Computed values

Li-Mg-La-Pd compound LiMgLaPd2 (space group F222) / r2SCAN / density 6.226 g/cm³ / mean distance to the nearest neighbour 2.791 Å / mean distance from Mg to its 8 nearest neighbours 2.769 Å / mean distance from Li to its 8 nearest neighbours 2.769 Å